When the junction between Ge and Si₀.₇₁₈₇₅Ge₀.₁₅₆₂₅Sn₀.₁₂₅, (110) orientation, at the in-plane lattice constant of Si₀.₁₈₇₅Ge₀.₈₁₂₅ is calculated with HSE06 + spin-orbit coupling, the conduction band offset of the second layer with respect to the first layer is -0.260 eV, the valence band offset of the first layer with respect to the second layer is 0.417 eV, the calculated Eg(first layer) is 0.662 eV and the calculated Eg(second layer) is 0.819 eV.
When Ir(001) on TiO2(110) (rutile structure) is calculated with r2SCAN+rVV10, the interfacial distance is 1.76 Å.
When Fd-3m MgIn2S4(100) on F-43m GaAs(100) is calculated with r2SCAN+rVV10 with HSE06 band edges, the valence band offset of the film with respect to the substrate is -0.845 eV and the conduction band offset of the film with respect to the substrate is 0.576 eV.
We ran DFT (r2SCAN) on Nb₃Pt on an a-ZrO₂ substrate (remark: a learned potential made the glass) and found that its work function of the separated electrode is 3.99 eV and its work of separation with slabs frozen at the interface geometry is 3.26 J/m^2.